Calculated properties

Bi4Te3S3, two-dimensional structure by PBE+D3(BJ) (remark: doubtful: it includes the strain energy of another functional's geometry) → ΔE_mix vs. isostructural 2D Bi2Te3 and 2D Bi2S3 40.34 meV/atom